First-principles data

According to transition-state theory on ωB97M-V//r2SCAN+rVV10, bis(ethylcyclopentadienyl)ruthenium adsorbed on a full inhibitor layer of (dimethylamino)trimethylsilane (bound by SiMe3(NMe2) + H* → SiC3H9* + C2H7N; 2.5 per nm²), less one molecule per cell, on (101) surface of α-cristobalite SiO2 with 4.9 single Si-OH groups per nm² (1.63 nm² cell, gas at 10 Pa) (remark: not checked against measurements; with estimated vibrations) has a lg θeq for molecular adsorption at 250 °C, with no reactions considered of -6.2.